Computed values

| Formula | System | Method | Remark | Quadrupole coupling constant C_Q of ¹¹⁵In [MHz] |
|---|---|---|---|---|
| InGaZnO4 in the amorphous state | In atom (bonded to 6 O; 3.86 Å from the defect) at an O vacancy holding one H (charge -1; as H on metal; the missing O was bonded to 1 In, 1 Ga and 1 Zn; nearest metals Zn at 2.0 Å, In at 2.1 Å, Ga at 2.2 Å, Ga at 2.6 Å and Ga at 2.9 Å) | HSE06 on r2SCAN geometries | such values missed their lab check, which had only other elements; a learned potential made the glass; it may ionize in a larger cell; metals trap two of the electrons, and in HSE06 such forms are almost never as stable as charge +1 | 199 |